When monoclinic AuNSr2Zn (space group No. 11) is calculated with DFT-r2SCAN, the N NQCC (absolute value) is 1.10 MHz and the N NQR frequency ν_NQR (highest line) is 0.854 MHz.

We ran r2SCAN+U+rVV10 on bobjonesite (VO(SO4)·3H2O) and found that its S NQCC (absolute value) is 2.52 MHz and its S NQR frequency ν_NQR (highest line) is 1.35 MHz.